First-principles data

| compound | space group | system | theory | remark | result |
|---|---|---|---|---|---|
| InGaO<sub>3</sub> | R3c | - | r2SCAN meta-GGA | - | ΔE<sub>f</sub> -1.93 eV atom⁻¹ |
| Ge<sub>3</sub>Si<sub>3</sub>N<sub>8</sub> | P-6 | substitutional Ga impurity at the Ge site, site fraction 1/6 | DFT (PBEsol) | doubtful: the moment doesn't fit the electron count, so bands are partly filled on this k-mesh | total magnetic moment per cell 0.846 μ_B; largest local magnetic moment (spin contribution) 0.184 μ_B |
| GeTe | - | (11-20)-oriented film, roughly 8 Å in thickness, outermost Ge sites occupied by Pb | HSE06 hybrid DFT | - | theoretical band-gap energy 1.03 eV |
| SnSi<sub>5</sub> | P3m1 | substitutional Ga impurity at the Si site (site 2 of 5), x_Ga = 20% | SCAN | - | theoretical electronic gap between occupied and empty levels 0.000 eV |
| PtPdSe4 | P21/c | - | HSE06 hybrid DFT | - | theoretical band-gap energy 0.80 eV |
| NiCu5 | P4/mmm | (110) surface, 7.1 Å film | DFT (PBEsol) | doubtful | density of states N(E) averaged over approximately E<sub>F</sub> ± 0.2 eV 0.512 states/eV per atom |
| Mn<sub>2</sub>FeSn | Ama2 | (100)-oriented surface, 4.3 Å slab | MACE-MPA-0 (machine-learned potential) | - | E<sub>surf</sub> 1.18 J/m² |
| BaPbSn<sub>2</sub>O<sub>6</sub> | Amm2 | - | HSE06@PBE | - | theoretical max. energy gap near E<sub>F</sub> 2.710 eV; theoretical electronic gap between occupied and empty levels 2.710 eV |
| CoCuAs<sub>4</sub> | P-1 | (110)-oriented surface, 8.7 Å slab | DFT (PBE) | - | workfunction 4.90 eV |
| PdZrWS<sub>6</sub> | Cm | - | r2SCAN+rVV10 | - | density of states N(E) averaged over approximately E<sub>F</sub> ± 0.2 eV 0.180 states/eV per atom |
| ZrTi<sub>2</sub>N<sub>3</sub> | P-3m1 | neutral antisite Zr on the Ti sublattice, supercell of 24 atoms | DFT (PBE) | - | density of states N(E) averaged over approximately E<sub>F</sub> ± 0.4 eV 0.380 states/eV per atom |
| CoCu<sub>2</sub>Ti | P4mm | (110)-oriented surface, 8.6 Å slab | EAM (force field) | - | E<sub>surf</sub> 1.62 J/m² |